DFT results

rutile (TiO₂), interstitial Zn atom by r²SCAN with HSE06 band edges + a polaron self-interaction correction (remark: a lower state may be missing; the host's gap is unsure) → transition level above valence band (+2/+1) 3.24 eV, transition level below conduction band (+2/+1) 0.14 eV
hexagonal La2O3 (space group P-3m1), Si on La's site next to interstitial O, in its lowest form at each charge by HSE06 (remark: the pair may not be bound; not checked against measurements) → transition level above valence band (+1/-1) 1.65 eV, pressure coefficient of the transition level's height above the valence band (+1/-1) -7 meV/GPa, pressure coefficient of the transition level's depth below the conduction band (+1/-1) 12 meV/GPa
Ta on W's site beside a vacancy of Se in free-standing monolayer 2H-WSe2 by r²SCAN+rVV10 (remark: such values missed their lab check) → transition level above valence band (0/-1) 0.46 eV, transition level below conduction band (0/-1) 1.24 eV, transition level relative to the vacuum level (0/-1) -4.88 eV
HfSiO4 (space group I41/amd), vacancy of Si, net spin 3 μB at charge +1 and 2 μB at charge 0 by DD-r²SCAN (remark: the same atoms are lower as another defect; the spin is unsure) → transition level above valence band (+1/0) 2.47 eV, transition level below conduction band (+1/0) 6.11 eV
InGaZnO4 (space group P2/m), Al on Zn's site next to interstitial O, with its cations ordered, in its lowest form at each charge by DD-r²SCAN (remark: not checked against measurements) → transition level above valence band (+1/-1) 2.46 eV, pressure coefficient of the transition level's height above the valence band (+1/-1) -15 meV/GPa, pressure coefficient of the transition level's depth below the conduction band (+1/-1) 38 meV/GPa
free-standing 2H-MoTe₂ monolayer with Pd at the Te site by r²SCAN+rVV10 + SOC (remark: such values missed their lab check) → transition level above valence band (0/-1) 1.00 eV, transition level below conduction band (0/-1) 0.04 eV, transition level relative to the vacuum level (0/-1) -3.95 eV, transition level above valence band (-1/-2) 1.60 eV, transition level below conduction band (-1/-2) -0.56 eV, transition level relative to the vacuum level (-1/-2) -3.34 eV
S on Sn's site in free-standing monolayer 1T-SnS2 by HSE06 (remark: such values missed their lab check) → transition level above valence band (+2/0) 0.60 eV, transition level below conduction band (+2/0) 1.92 eV, transition level relative to the vacuum level (+2/0) -6.84 eV
monoclinic As₂Se₃, Se-site Ge, on the 4e site with 2 As neighbours at a mean 2.43 Å by DD-RSH-CAM (remark: a charge may not be stable) → transition level above valence band (0/-1) 1.34 eV, transition level below conduction band (0/-1) 0.85 eV, transition level above valence band (-1/-2) 1.56 eV, transition level below conduction band (-1/-2) 0.62 eV